Simulation summary

At the r2SCAN+rVV10 level, CsScS₂ (R3̄m, no. 166) shows a magnetic moment of 0.0 μB per atom. According to DFT-r2SCAN, Ba₃TaNbO₇ (I4mm, no. 107) has a magnetic moment of 0.0 μB per atom. At the DFT-r2SCAN level, V₂Mo₁₃ (P1̄, no. 2) shows a magnetic moment of 0.0 μB per atom. At the DFT-r2SCAN level, Ba₄TiRu₃O₁₂ (R3̄m, no. 166) shows a magnetic moment of 0.0 μB per atom. According to DFT-r2SCAN, In₂(TeO₃)₃ (Pnma, no. 62) has a magnetic moment of 0.0 μB per atom. At the r2SCAN+rVV10 level, Hg6Cd (P4/mmm) shows a magnetic moment of 0.0 μB per atom. According to r2SCAN+rVV10, NaAg₇Cd₄Si₄Te₈Se₈ (P1, no. 1) has a magnetic moment of 0.0 μB per atom. At the DFT-HSE06 level, ordered Ga₀.₅Al₀.₅Sb (P4̄m2, no. 115) shows a magnetic moment of 0.0 μB per atom.